DFT results

compound & theory & remark & φ$_{Bn}$ [eV] & φ$_{Bp}$ [eV] \\
\hline
Fm-3m Au(100) on I41/a BaMoO4(001) & r2SCAN+rVV10 with HSE06 band edges & this method failed a lab check: a barrier's change between two metals on one substrate & 1.99 & 3.54 \\